oxygen vacancy (V_O) in low-density amorphous InGaZnO4 (ρ = 5.24 g/cm³), O–(1 In, 2 Ga) sites, mean value
functional: DFT-r2SCAN
remark: a learned potential made the glass; not checked against measurements
ΔE relative to the O-site average, q = +2: 0.28 eV